Relaxed structures from a DFT study of the reaction O-H* + O-Mg(OH)* → (O)2Mg* + H2O (condensation; following O-H* + MgCp2 → O-Mg(C5H5)* + CpH and then O-Mg(C5H5)* + H2O → O-Mg(OH)* + CpH; the grafted Mg is bonded to two O and one OH of the surface) on hydroxylated monoclinic HfO2(-111), with 2.3 terminal OH and 2.3 bridging OH per nm²

They can include metastable forms, forms that only their symmetry keeps from distorting, and reference structures, such as a clean host or a free molecule. Many lattices were held, and may come from another functional. Learned potentials proposed many of the starting structures, and made any amorphous part.

A slab (12 H, 36 Hf, 1 Mg and 79 O atoms), relaxed in r2SCAN+rVV10 with the first 45 atoms held:
128
Lattice="11.8704 0 0 -4.9449 11.0328 0 0 0 27.5" pbc="T T F"
H 5.751 0.775 6.004
H 0.148 4.439 6
H 6.411 8.122 6.001
O 6.536 0.742 6.556
O 0.933 4.409 6.553
O 7.196 8.091 6.554
H 7.313 2.317 6.789
H 1.708 5.995 6.787
H -3.897 9.674 6.787
O 7.827 3.063 7.194
O 2.221 6.74 7.193
O -3.384 10.418 7.194
O 10.59 0.437 7.717
O 4.985 4.115 7.717
O -0.62 7.793 7.717
O 4.18 0.523 7.891
O -1.425 4.201 7.891
O 4.84 7.878 7.891
O 1.743 1.992 8.309
Hf 9.5 2.307 8.263
O 8.008 5.67 8.308
Hf 3.895 5.984 8.263
O 2.403 9.348 8.307
Hf -1.71 9.662 8.263
Hf 6.26 0.164 8.485
O 8.253 0.694 8.528
Hf 3.756 2.563 8.468
Hf 0.655 3.841 8.484
O 2.648 4.372 8.528
Hf -1.849 6.241 8.467
Hf 6.92 7.519 8.484
O -2.957 8.05 8.527
Hf 4.416 9.918 8.467
Hf 0.508 0.409 8.787
Hf 6.774 4.087 8.787
Hf 1.168 7.764 8.787
O 5.817 2.116 9.188
O 0.213 5.793 9.187
O 6.478 9.47 9.187
O -0.556 2.245 9.378
O 5.71 5.923 9.378
O 0.104 9.6 9.378
O 8.502 3.201 9.728
O 2.897 6.879 9.728
O -2.708 10.556 9.728
O 3.712 2.771 10.436
O -1.91 6.448 10.43
O 4.361 10.142 10.443
O 6.627 0.164 10.797
O 1.009 3.822 10.779
O 7.266 7.52 10.784
O 0.209 0.298 10.946
O 6.475 3.97 10.945
O 0.86 7.652 10.935
Hf 5.501 1.974 11.294
Hf -0.117 5.657 11.29
Hf 6.135 9.352 11.318
Hf -0.263 2.275 11.541
Hf 5.996 5.965 11.54
Hf 0.391 9.646 11.52
O 4.223 0.416 11.586
O -1.385 4.092 11.6
O 4.877 7.766 11.598
O 9.625 1.688 11.701
Hf 8.514 3.505 11.746
O 4.023 5.351 11.675
Hf 2.906 7.163 11.74
O -1.589 9.04 11.672
Hf -2.694 10.847 11.766
Hf 8.394 0.097 12.037
Hf 2.759 3.785 11.98
Hf -2.861 7.48 11.977
O 1.792 1.793 12.348
O 8.018 5.496 12.337
O 2.414 9.155 12.329
O 7.247 1.94 12.546
O 1.629 5.614 12.49
O -3.983 9.308 12.532
O -1.083 6.678 12.833
O 4.558 2.986 12.856
O 5.192 10.328 12.887
O -0.233 2.568 13.551
O 5.978 6.245 13.577
O 0.358 9.921 13.552
O 8.783 3.596 13.887
O 3.193 7.177 13.88
O -2.384 10.882 13.943
O 2.441 3.655 14.083
O -3.202 7.349 14.085
O 3.101 10.997 14.183
Hf 2.054 8.987 14.446
Hf 1.502 1.69 14.506
Hf 7.722 5.396 14.5
Hf 7.603 1.985 14.742
O -0.009 5.086 14.707
O 5.63 1.413 14.818
Hf 4.498 3.207 14.822
Hf 1.981 5.598 14.775
Hf -1.135 6.89 14.799
Hf -3.621 9.299 14.804
O 0.872 7.413 14.947
O 6.199 8.781 14.858
O 0.254 0.119 14.981
Hf -1.249 3.501 14.989
O 6.511 3.794 15.014
Hf 4.967 7.144 15.046
Hf 5.186 10.617 14.959
Hf -0.52 10.792 15.102
O 9.666 1.672 15.271
O 4.053 5.247 15.414
O -1.565 8.91 15.414
O 3.282 1.667 15.591
O -2.348 5.355 15.57
O 3.731 8.903 15.662
O 1.126 9.991 16.049
O 0.411 2.734 16.075
O 6.665 6.403 16.102
H 0.919 3.482 16.486
H 7.175 7.162 16.493
O 1.685 5.051 16.719
O 7.53 1.406 16.796
O -3.912 8.73 16.75
Mg 2.84 10.47 16.851
O 4.803 10.74 17.113
H 8.374 1.685 17.178
H 2.487 4.991 17.246
H -3.1 8.659 17.262
H 5.341 10.085 17.572

A slab (12 H, 36 Hf, 1 Mg and 79 O atoms), relaxed in r2SCAN+rVV10 with the first 45 atoms held:
128
Lattice="11.8704 0 0 -4.9449 11.0328 0 0 0 27.5" pbc="T T F"
H 5.751 0.775 6.004
H 0.148 4.439 6
H 6.411 8.122 6.001
O 6.536 0.742 6.556
O 0.933 4.409 6.553
O 7.196 8.091 6.554
H 7.313 2.317 6.789
H 1.708 5.995 6.787
H -3.897 9.674 6.787
O 7.827 3.063 7.194
O 2.221 6.74 7.193
O -3.384 10.418 7.194
O 10.59 0.437 7.717
O 4.985 4.115 7.717
O -0.62 7.793 7.717
O 4.18 0.523 7.891
O -1.425 4.201 7.891
O 4.84 7.878 7.891
O 1.743 1.992 8.309
Hf 9.5 2.307 8.263
O 8.008 5.67 8.308
Hf 3.895 5.984 8.263
O 2.403 9.348 8.307
Hf -1.71 9.662 8.263
Hf 6.26 0.164 8.485
O 8.253 0.694 8.528
Hf 3.756 2.563 8.468
Hf 0.655 3.841 8.484
O 2.648 4.372 8.528
Hf -1.849 6.241 8.467
Hf 6.92 7.519 8.484
O -2.957 8.05 8.527
Hf 4.416 9.918 8.467
Hf 0.508 0.409 8.787
Hf 6.774 4.087 8.787
Hf 1.168 7.764 8.787
O 5.817 2.116 9.188
O 0.213 5.793 9.187
O 6.478 9.47 9.187
O -0.556 2.245 9.378
O 5.71 5.923 9.378
O 0.104 9.6 9.378
O 8.502 3.201 9.728
O 2.897 6.879 9.728
O -2.708 10.556 9.728
O 3.698 2.777 10.433
O -1.904 6.437 10.435
O 4.353 10.114 10.432
O 6.603 0.14 10.771
O 1.014 3.84 10.793
O 7.27 7.503 10.779
O 0.21 0.294 10.942
O 6.466 3.982 10.924
O 0.863 7.648 10.932
Hf 5.491 1.974 11.289
Hf -0.111 5.658 11.298
Hf 6.142 9.34 11.293
Hf -0.259 2.279 11.544
Hf 6.002 5.947 11.524
Hf 0.385 9.631 11.53
O 4.219 0.408 11.609
O -1.372 4.089 11.623
O 4.892 7.763 11.633
O 9.639 1.682 11.675
O 4.022 5.373 11.692
O -1.599 9.029 11.67
Hf 8.512 3.485 11.751
Hf 2.913 7.188 11.751
Hf -2.699 10.841 11.762
Hf 8.348 0.136 11.98
Hf 2.761 3.796 11.99
Hf -2.859 7.463 11.983
O 1.785 1.79 12.348
O 8.031 5.464 12.345
O 2.409 9.155 12.34
O 7.239 1.96 12.446
O 1.653 5.656 12.523
O -3.995 9.29 12.525
O 4.55 3.013 12.83
O -1.071 6.679 12.841
O 5.191 10.355 12.834
O -0.244 2.539 13.566
O 5.994 6.161 13.58
O 0.353 9.874 13.563
O 8.803 3.523 13.932
O -2.417 10.862 13.929
O 3.237 7.298 14.003
O 8.007 0.012 14.055
O 2.43 3.649 14.084
O -3.215 7.311 14.078
Hf 1.482 1.665 14.507
Hf 7.767 5.324 14.507
Hf 2.06 9.069 14.503
O 5.58 1.381 14.694
O 0 5.061 14.728
Hf 4.493 3.179 14.797
Hf 1.981 5.611 14.799
Hf -1.122 6.881 14.804
O 6.138 8.743 14.814
Hf -3.65 9.267 14.792
Hf 5.135 10.609 14.798
Hf 7.574 1.934 14.899
O 0.24 0.074 14.991
Hf -1.244 3.455 15.024
O 6.489 3.776 15.006
Hf 5.05 7.039 15.021
O 0.886 7.425 14.967
Hf -0.575 10.798 15.071
O 9.744 1.555 15.34
O 4.046 5.222 15.407
O -1.605 8.891 15.392
O 3.265 1.647 15.586
O -2.324 5.33 15.578
O 3.731 9.355 15.841
O 0.43 2.702 16.097
O 6.719 6.353 16.105
O 1.011 9.988 16.066
H 0.944 3.459 16.486
H 7.219 7.127 16.491
O 1.693 5.032 16.732
O 7.924 8.671 16.727
O 7.473 1.46 16.754
Mg 2.577 10.576 17.012
H -3.135 8.608 17.241
H 2.497 4.957 17.255
H 8.304 1.08 18.121
O 8.472 0.229 18.662
H 9.405 0.173 18.883

A slab (10 H, 36 Hf, 1 Mg and 78 O atoms), relaxed in r2SCAN+rVV10 with the first 45 atoms held:
125
Lattice="11.8704 0 0 -4.9449 11.0328 0 0 0 27.5" pbc="T T F"
H 5.751 0.775 6.004
H 0.148 4.439 6
H 6.411 8.122 6.001
O 6.536 0.742 6.556
O 0.933 4.409 6.553
O 7.196 8.091 6.554
H 7.313 2.317 6.789
H 1.708 5.995 6.787
H -3.897 9.674 6.787
O 7.827 3.063 7.194
O 2.221 6.74 7.193
O -3.384 10.418 7.194
O 10.59 0.437 7.717
O 4.985 4.115 7.717
O -0.62 7.793 7.717
O 4.18 0.523 7.891
O -1.425 4.201 7.891
O 4.84 7.878 7.891
O 1.743 1.992 8.309
Hf 9.5 2.307 8.263
O 8.008 5.67 8.308
Hf 3.895 5.984 8.263
O 2.403 9.348 8.307
Hf -1.71 9.662 8.263
Hf 6.26 0.164 8.485
O 8.253 0.694 8.528
Hf 3.756 2.563 8.468
Hf 0.655 3.841 8.484
O 2.648 4.372 8.528
Hf -1.849 6.241 8.467
Hf 6.92 7.519 8.484
O -2.957 8.05 8.527
Hf 4.416 9.918 8.467
Hf 0.508 0.409 8.787
Hf 6.774 4.087 8.787
Hf 1.168 7.764 8.787
O 5.817 2.116 9.188
O 0.213 5.793 9.187
O 6.478 9.47 9.187
O -0.556 2.245 9.378
O 5.71 5.923 9.378
O 0.104 9.6 9.378
O 8.502 3.201 9.728
O 2.897 6.879 9.728
O -2.708 10.556 9.728
O 3.698 2.777 10.433
O -1.902 6.44 10.435
O 4.351 10.113 10.433
O 6.602 0.138 10.773
O 1.016 3.843 10.795
O 7.269 7.504 10.778
O 0.209 0.293 10.944
O 6.464 3.981 10.923
O 0.863 7.648 10.932
Hf 5.492 1.973 11.289
Hf -0.11 5.659 11.299
Hf 6.139 9.341 11.295
Hf -0.259 2.28 11.544
Hf 6.004 5.945 11.521
Hf 0.384 9.63 11.53
O 4.218 0.406 11.612
O -1.372 4.09 11.618
O 4.894 7.761 11.638
O 9.641 1.681 11.678
O 4.023 5.373 11.695
O -1.601 9.029 11.671
Hf 8.513 3.484 11.751
Hf 2.914 7.188 11.751
Hf -2.701 10.84 11.762
Hf 8.347 0.137 11.985
Hf 2.761 3.796 11.992
Hf -2.86 7.462 11.983
O 1.786 1.79 12.347
O 8.032 5.465 12.339
O 2.407 9.151 12.345
O 7.24 1.96 12.444
O 1.655 5.661 12.528
O -3.999 9.288 12.528
O 4.55 3.01 12.831
O -1.072 6.677 12.842
O 5.187 10.352 12.84
O -0.238 2.552 13.564
O 5.998 6.147 13.578
O 0.351 9.868 13.565
O 8.808 3.532 13.929
O -2.425 10.86 13.927
O 3.242 7.31 14.024
O 7.997 0.009 14.059
O 2.431 3.651 14.086
O -3.219 7.308 14.077
Hf 1.477 1.666 14.505
Hf 7.775 5.321 14.505
Hf 2.055 9.07 14.509
O 5.578 1.377 14.701
O 0.003 5.064 14.734
Hf 4.494 3.174 14.797
Hf 1.981 5.611 14.805
Hf -1.123 6.882 14.805
O 6.12 8.74 14.83
Hf -3.659 9.263 14.792
Hf 5.13 10.614 14.806
Hf 7.576 1.94 14.909
O 0.237 0.071 14.989
Hf -1.243 3.457 15.028
O 6.489 3.776 15.007
Hf 5.062 7.015 15.022
O 0.885 7.426 14.973
Hf -0.589 10.8 15.063
O 9.75 1.56 15.312
O 4.045 5.214 15.414
O -1.614 8.892 15.389
O 3.26 1.644 15.584
O -2.321 5.332 15.581
O 3.709 9.405 15.888
O 0.432 2.701 16.094
O 6.729 6.344 16.107
O 0.981 9.981 16.074
H 0.945 3.453 16.492
H 7.228 7.123 16.492
O 1.695 5.035 16.739
O 7.929 8.652 16.723
O 7.498 1.455 16.753
Mg 2.536 10.648 16.94
H -3.126 8.59 17.23
H 2.505 4.953 17.253
